{"compound": "*CH₃OH + *O → *CH₃O + *OH on Ru(101̄1)", "method": "harmonic transition-state theory on r²SCAN+rVV10//rev-vdW-DF2", "remark": "the same calculation in rev-vdW-DF2 missed its lab check on barriers", "lg(kf/s⁻¹) at 200 °C, site-normalised, unit coverages": 10.6, "lg(kf/s⁻¹) at 300 °C, site-normalised, unit coverages": 10.8, "lg(kf/s⁻¹) at 400 °C, site-normalised, unit coverages": 11.0, "log10 kb (s⁻¹ per site, unit coverages) at 300 °C": 7.1}
{"compound": "CH₂CH(ads) → C₂H₂(ads) + H(ads) on the Mo(321) surface", "method": "harmonic transition-state theory on rev-vdW-DF2", "remark": "this method missed its lab check on barriers", "log10 of the rate constant of the forward reaction in s⁻¹ at 200 °C": 11.1, "log10 of the rate constant of the forward reaction in s⁻¹ at 300 °C": 11.5, "log10 of the rate constant of the forward reaction in s⁻¹ at 400 °C": 11.8, "log10 kb (s⁻¹ per site, unit coverages) at 300 °C": 2.6}
{"compound": "the reaction CH3N(CH2)NH2* → CH2N(CH2)NH2* + H* on Ir(111)", "method": "harmonic transition-state theory on rev-vdW-DF2", "remark": "this method missed its lab check on barriers", "log10 of the rate constant of the forward reaction in s⁻¹ at 200 °C": 6.5, "log10 of the rate constant of the forward reaction in s⁻¹ at 300 °C": 7.7, "log10 of the rate constant of the forward reaction in s⁻¹ at 400 °C": 8.5, "log10 kb (s⁻¹ per site, unit coverages) at 300 °C": 4.9}
{"compound": "surface reaction HCOOH_ads → COOH_ads + H_ads on Rh(111) with 6.0 × 10¹⁴ cm⁻² of preadsorbed CO", "system": "A = 1.01 nm²", "method": "harmonic transition-state theory on optB88-vdW//rev-vdW-DF2", "remark": "the same calculation in rev-vdW-DF2 missed its lab check on clean surfaces' barriers", "log10 of the rate constant of the forward reaction in s⁻¹ at 200 °C": 6.2, "log10 of the rate constant of the forward reaction in s⁻¹ at 300 °C": 7.1, "log10 of the rate constant of the forward reaction in s⁻¹ at 400 °C": 7.8, "log10 kb (s⁻¹ per site, unit coverages) at 300 °C": 4.5}